First-principles data

1. Nb2WSe4S2 [#8]: PET-MAD-S 1.6 (machine-learned potential) (remark: doubtful: it includes the strain energy of another functional's geometry) enthalpy of formation -0.88 eV atom⁻¹
2. Ga3P2As [P3m1], Ge substituting for Ga (site 4 of 6), 1 in 18: HSE06 calculated largest energy gap near the Fermi level 0.924 eV, calculated ε(lowest unoccupied) − ε(highest occupied) 0.000 eV, largest local spin magnetic moment μ_spin 0.119 μ_B
3. Y2OS2(001) slab [#14], 10.1 Å thick film: HSE06 CBM depth below vacuum 3.09 eV
4. Ta2W2S7Te [#156], neutral Te_S (site 3 of 7), cell size N_atoms = 36: optB88-vdW electronic density of states near the Fermi level (within about 0.4 eV) 0.446 states/eV per atom
5. Pd2Cu2Sn [C2/m], Pt substituting for Pd, 1 in 12: HSEsol electronic density of states near the Fermi level (within about 0.4 eV) 0.287 states/eV per atom
6. TiCuAl5 [R3m], Mn substituting for Ti, 1 in 4: r²SCAN electronic density of states near the Fermi level (within about 0.4 eV) 0.495 states/eV per atom, spin polarisation of the electronic states near the Fermi level -9.31 %, net spin magnetic moment per cell 0.403 μ_B, largest local spin magnetic moment μ_spin 3.317 μ_B
7. rhodium manganese nickel selenide RhMn2NiSe8 [#12]: HSE06 (remark: not the ground state; doubtful: it includes the strain energy of another functional's geometry) enthalpy of formation -0.45 eV atom⁻¹
8. barium iridium platinum germanide Ba2IrPt3Ge4 [#115], neutral Pt_i, 30-atom cell, μi = μi(pure element): r²SCAN defect formation energy 1.07 eV